Q: What does r2SCAN give for Ca3ZnAg2 in P4/mmm?
A: The electronic density of states near the Fermi level (within about 0.2 eV) is 0.737 states/eV per atom, the polarization-averaged intraband plasma energy is 5.897 eV, the in-plane Drude plasma frequency is 5.837 eV, the Drude plasma frequency for light polarized along c is 6.017 eV, the direction-averaged resistivity scaling figure of merit (ρ_0λ) is 10.39 10⁻¹⁶ Ω m² and the bulk resistivity × MFP, basal plane is 10.48 10⁻¹⁶ Ω m².